Task: estimate the r²SCAN+rVV10 result for La8P3S5 (R-3m).
Answer: reflectance at a wavelength of 450 nm 25 %, reflectance at a wavelength of 550 nm 15 %, reflectance at a wavelength of 633 nm 6 % and reflectance at a wavelength of 650 nm 5 %

Q: What does DFT-r2SCAN give for SrY5Zn6 (Cmmm)?
A: The reflectance at a wavelength of 450 nm is 49 %, the reflectance at a wavelength of 550 nm is 49 %, the reflectance at a wavelength of 633 nm is 51 % and the reflectance at a wavelength of 650 nm is 51 %.

Task: estimate the r²SCAN+U+rVV10 result for NiCrCl6 (P-31m).
Answer: reflectance at a wavelength of 450 nm 15 %, reflectance at a wavelength of 550 nm 11 %, reflectance at a wavelength of 633 nm 10 % and reflectance at a wavelength of 650 nm 10 %

Task: estimate the DFT-r2SCAN result for Nb2NiPd (P4/mmm).
Answer: reflectance at a wavelength of 450 nm 51 %, reflectance at a wavelength of 550 nm 60 %, reflectance at a wavelength of 633 nm 67 % and reflectance at a wavelength of 650 nm 67 %

Q: What does DFT-r2SCAN give for Sc3AuGe3 (C2/m)?
A: The reflectance at a wavelength of 450 nm is 48 %, the reflectance at a wavelength of 550 nm is 49 %, the reflectance at a wavelength of 633 nm is 49 % and the reflectance at a wavelength of 650 nm is 49 %.

Task: estimate the DFT-r2SCAN result for BaAu11Ga (C2/m).
Answer: reflectance at a wavelength of 450 nm 48 %, reflectance at a wavelength of 550 nm 61 %, reflectance at a wavelength of 633 nm 69 % and reflectance at a wavelength of 650 nm 70 %

Q: What does DFT-r2SCAN give for CaLa3Zn4 (P4/mmm)?
A: The reflectance at a wavelength of 450 nm is 65 %, the reflectance at a wavelength of 550 nm is 62 %, the reflectance at a wavelength of 633 nm is 60 % and the reflectance at a wavelength of 650 nm is 60 %.

Q: What does DFT-r2SCAN give for PdHg (P213)?
A: The reflectance at a wavelength of 450 nm is 47 %, the reflectance at a wavelength of 550 nm is 51 %, the reflectance at a wavelength of 633 nm is 59 % and the reflectance at a wavelength of 650 nm is 61 %.